Calculated properties

gaseous TeCl(NCO), name: chloro(isocyanato)tellurium by G0W0@ωB97X-D3(BJ)//ωB97X-D3(BJ) (remark: not checked against measurements) -> binding energy of occupied level 2 (counted from the highest, with levels of like energy grouped) 11.8 eV, binding energy of occupied level 3 (counted from the highest, with levels of like energy grouped) 12.5 eV, binding energy of occupied level 4 (counted from the highest, with levels of like energy grouped) 12.9 eV, binding energy of occupied level 5 (counted from the highest, with levels of like energy grouped) 13.3 eV, binding energy of occupied level 6 (counted from the highest, with levels of like energy grouped) 16.1 eV, binding energy of occupied level 7 (counted from the highest, with levels of like energy grouped) 16.3 eV
gaseous GaF3(NHMe2), name: (dimethylamine)trifluorogallium by G0W0@ωB97X-D3(BJ)//ωB97X-D3(BJ) (remark: not checked against measurements) -> binding energy of occupied level 2 (counted from the highest, with levels of like energy grouped) 13.7 eV, binding energy of occupied level 3 (counted from the highest, with levels of like energy grouped) 14.3 eV, binding energy of occupied level 4 (counted from the highest, with levels of like energy grouped) 14.8 eV, binding energy of occupied level 5 (counted from the highest, with levels of like energy grouped) 14.8 eV, binding energy of occupied level 6 (counted from the highest, with levels of like energy grouped) 15.1 eV, binding energy of occupied level 7 (counted from the highest, with levels of like energy grouped) 15.7 eV
gaseous In(OH), name: hydroxoindium by G0W0@ωB97X-D3(BJ)//ωB97X-D3(BJ) (remark: not checked against measurements) -> binding energy of occupied level 2 (counted from the highest, with levels of like energy grouped) 10.4 eV, binding energy of occupied level 3 (counted from the highest, with levels of like energy grouped) 11.6 eV, binding energy of occupied level 4 (counted from the highest, with levels of like energy grouped) 15.3 eV, binding energy of occupied level 5 (counted from the highest, with levels of like energy grouped) 24.2 eV, binding energy of occupied level 6 (counted from the highest, with levels of like energy grouped) 24.6 eV, binding energy of occupied level 7 (counted from the highest, with levels of like energy grouped) 29.0 eV
gaseous SnCl3(NH2), name: amidotrichlorotin by G0W0@ωB97X-D3(BJ)//ωB97X-D3(BJ) (remark: not checked against measurements) -> binding energy of occupied level 2 (counted from the highest, with levels of like energy grouped) 12.1 eV, binding energy of occupied level 3 (counted from the highest, with levels of like energy grouped) 12.4 eV, binding energy of occupied level 4 (counted from the highest, with levels of like energy grouped) 12.5 eV, binding energy of occupied level 5 (counted from the highest, with levels of like energy grouped) 13.9 eV, binding energy of occupied level 6 (counted from the highest, with levels of like energy grouped) 14.5 eV, binding energy of occupied level 7 (counted from the highest, with levels of like energy grouped) 17.4 eV
gaseous InCl2(OCH2CF3), name: dichloro(2,2,2-trifluoroethoxo)indium by G0W0@ωB97X-D3(BJ)//ωB97X-D3(BJ) (remark: not checked against measurements) -> binding energy of occupied level 2 (counted from the highest, with levels of like energy grouped) 11.5 eV, binding energy of occupied level 3 (counted from the highest, with levels of like energy grouped) 12.0 eV, binding energy of occupied level 4 (counted from the highest, with levels of like energy grouped) 12.3 eV, binding energy of occupied level 5 (counted from the highest, with levels of like energy grouped) 12.4 eV, binding energy of occupied level 6 (counted from the highest, with levels of like energy grouped) 13.0 eV, binding energy of occupied level 7 (counted from the highest, with levels of like energy grouped) 14.4 eV